Computed values

When Pt on Al's site in wurtzite AlN (P63mc) (charge 0, spin 3/2, about C3v symmetry, nucleus: Al with 4 N at 1.87 to 1.89 Å, 3.1 Å from the atom with the most spin, mean of 3 alike) is calculated with HSE06 (remark: the isotropic part lacks core polarization), the isotropic hyperfine parameter a for ²⁷Al is 0.67 MHz and the ²⁷Al dipolar hyperfine coupling b (A∥ = a_iso + 2b) is 0.48 MHz.